- Ti8CN4 (P-4m2), W substituting for Ti (site 1 of 4), 1 in 16: MS-B86bl (remark: doubtful: it includes the strain energy of another functional's geometry) substitution energy 1.8 eV
- ScIn2N3(11-20) slab (#156), 3.5 Å slab: HSE06 ionization potential 5.0 eV
- Zr2PS2 (#166), 2D sheet, 1 monolayer: HSE06+D3(BJ) work function 5.5 eV
- MgSc4Ir2Cu (#166): EV93 density of states within about 0.4 eV of the Fermi level 0.662 states/eV per atom
- YRuAl11 (#12), Sr_Y center, 1 in every 4 substituted: HISS density of states within about 0.4 eV of the Fermi level 0.319 states/eV per atom
- Au5In (#123), Ni_Au center (next to 9 Au and 1 In), 1 in every 20 substituted: r2SCAN lattice constant a 3.597 Å, lattice constant c 8.440 Å, mean distance from the doped site to its 10 nearest neighbours 2.804 Å, change in volume per atom -1.417 %
- scheelite-type caesium pertechnetate(001) slab, 13.9 Å slab: LDA electron affinity 3.9 eV
- Sc5Bi4Te (I4/m), neutral O interstitial, 30-atom cell: r2SCAN largest shift of a host atom 0.447 Å
- CaCu2Zn9 (P6/mmm), In substituting for Zn (8-fold site), 1 in 27: r2SCAN+D3(BJ) density of states within about 0.4 eV of the Fermi level 0.225 states/eV per atom
- Cs2AgCl7(010) slab (#139), 15.1 Å slab: PBEsol surface energy 0.1 J/m²
- As2PS6 (#162): vdW-DF3-opt1 volume 20 Å³ per atom
- Ni3AgIn2 (#187), Zn_In center (6-fold site), 1 in every 12 substituted: HISS density of states within about 0.4 eV of the Fermi level 0.403 states/eV per atom